First-principles data

When the (0001) facet of hcp Ag (film thickness 9.6 Å) is calculated with DFT (PBEsol) (remark: doubtful: it includes the strain energy of another functional's geometry), the surface formation energy is 1.0 J/m2. In the lab, Ag (Fm-3m) shows a mean surface energy of 1.13 J/m². When Zn4Se3S (P-43m) is calculated with HSEsol (remark: doubtful: it includes the strain energy of another functional's geometry), the ΔH_mix relative to ZnS (F-43m) and ZnSe (F-43m) is 7.469 meV/atom. We ran PBE0@PBE on the (11-20) facet of KInS2 (R-3m) (film thickness 3.9 Å) and found that its calculated band gap is 4.3 eV. When the (001) surface of alpha-cristobalite GeO2 (P41212) (7.2 Å film) is calculated with PBE0@PBE, the valence band maximum below the vacuum level is 9.9 eV. When the (111) facet of L12 PtNi3 (Pm-3m) (film thickness 10.6 Å) is calculated with DFT (PBEsol), the spin polarization near E_F is -71.42 % and the maximum local spin moment is 0.799 Bohr magnetons. We ran DFT (PBE) on the (100) facet of MoNi3 (Pmmn) (film thickness 4.1 Å) and found that its vacuum work function is 5.0 eV. When MnPSe3 (C2/m) is calculated with rev-vdW-DF2, the mean layer spacing is 6.637 Å. We ran DFT (PBEsol) on a neutral Cd vacancy (VCd) in ordered Cd0.5Mg0.5Te (P3m1) (simulation box of 36 atoms) and found that its average outward breathing displacement of the defect's nearest neighbours is -0.254 Å and its maximum atomic displacement in the host lattice is 0.306 Å.